Formula  Space group  System  Theory  Remark  Result
cubic yttria  -  substitutional Ca on the Y site  HSE06  -  net spin moment (charge 0) 1 μB; net spin moment (charge -1) 0 μB
HfSiO4  I41/amd  P on Si's site next to interstitial H  HSE06  the host may rearrange around P_Si–H_i(-6); some electrons of P_Si–H_i(-6) may be the host's own; P_Si–H_i(-6) may not be converged  net spin moment (charge -6) 0 μB
cubic C (carbon)  Fd$\bar{3}$m  substitutional Si next to substitutional Si  HSE06  -  net spin moment (charge +1) 1 μB; net spin moment (charge 0) 0 μB; net spin moment (charge -2) 0 μB
α-quartz SiO2  P3221  C on O's site next to interstitial Cu  HSE06  the host may rearrange around C_O–Cu_i(-3); C_O–Cu_i(-3) may not be converged  net spin moment (charge -3) 0 μB